Computed values

Br₃ClI₃Nb₃Se (P3m1, #156) by r2SCAN+SOC -> spin splitting of the valence band 18 meV, valence-band spin-splitting coefficient α 0.12 eV Å, spin-orbit-induced spin splitting in the conduction band 0.00 meV
BaCu2Te2 (Fddd) by r2SCAN+SOC -> spin splitting of the valence band 0.00 meV, valence-band spin-splitting coefficient α 0.00 eV Å, spin-orbit-induced spin splitting in the conduction band 0.00 meV, CB spin-splitting coefficient α 0.00 eV Å